Calculated properties

bare monoclinic ZrO2(-111), ordered monolayer of the phosphonic acid C11H25O4P (R-PO(OH)2 → RPO3H* + H*, R = 11-hydroxyundecyl, H* on a surface anion), 2.25 molecules per nm², 1 per cell; rev-vdW-DF2 (remark: this kind of calculation missed its lab check; protons moved, so the layer isn't quite the equation's product); monolayer thickness (from the uncoated surface's top atom to the molecules', not counting H) 8.2 Å
bare Ta(110) surface, ordered monolayer of the alkyne C8H6 (R-C≡CH → RCC* + ½ H2, R = phenyl), 2-molecule cell, 3.72 molecules/nm²; rev-vdW-DF2 (remark: this kind of calculation missed its lab check); monolayer thickness (from the uncoated surface's top atom to the molecules', not counting H) 5.5 Å
pristine (110) surface of rutile SnO2, ordered monolayer of the phosphonic acid C12H24F3O3P (R-PO(OH)2 → RPO3H* + H*, R = 12,12,12-trifluorododecyl, H* on a surface anion), 1-molecule cell, 2.33 molecules/nm²; rev-vdW-DF2 (remark: this kind of calculation missed its lab check; sensitive to the slab's thickness; protons moved, so the layer isn't quite the equation's product); monolayer thickness (from the uncoated surface's top atom to the molecules', not counting H) 9.4 Å
bare Cu(100) surface, ordered monolayer of the amine C10H6F17N (R-NH2 → RNH2*, R = 1H,1H,2H,2H-perfluorodecyl), 1-molecule cell, 2.63 molecules/nm²; rev-vdW-DF2 (remark: this kind of calculation missed its lab check); monolayer thickness (from the uncoated surface's top atom to the molecules', not counting H) 11.1 Å
bare Ag(111) surface, ordered monolayer of the carboxylic acid C13H23F3O2 (R-COOH → RCOO* + ½ H2, R = 12,12,12-trifluorododecyl), 1-molecule cell, 3.47 molecules/nm²; rev-vdW-DF2 (remark: this kind of calculation missed its lab check); monolayer thickness (from the uncoated surface's top atom to the molecules', not counting H) 13.5 Å